1. AgCuAl3 [P-3m1], (11-20) surface, 8.4 Å film: r²SCAN+SOC near-Fermi-level density of states (DOS, window half-width ≈ 0.2 eV) 0.316 states/eV per atom